Simulation summary

ZrV2C2 (Immm), fixed TiV2C2 cell by HSE → DOS near E_F (about ±0.2 eV) 0.276 states/eV per atom